[DFT-HSE06] Ca3Ti2Si4O14 [C2/c]: computed band-gap energy = 2.6 eV
[DFT-HSE06] Cs2KGaAs2 [Ibam, no. 72]: computed band-gap energy = 1.4 eV
[DFT-r2SCAN] TlCuTc2O8 [C2/m, no. 12]: computed band-gap energy = 0.7 eV
[DFT-r2SCAN] Ca8InGa2 [C2/m, no. 12]: computed band-gap energy = 0.0 eV
[DFT-r2SCAN] Sr2Ti2SbAsOF2 [I4mm, no. 107]: computed band-gap energy = 0.1 eV
[DFT-HSE06] K2UO2Br4 [C2/m, no. 12]: computed band-gap energy = 3.5 eV
[r2SCAN+U] PbFeIn2O6 [R3]: computed band-gap energy = 0.0 eV
[r2SCAN+rVV10] Cs2K2SI2 [I4/mmm, no. 139]: computed band-gap energy = 1.9 eV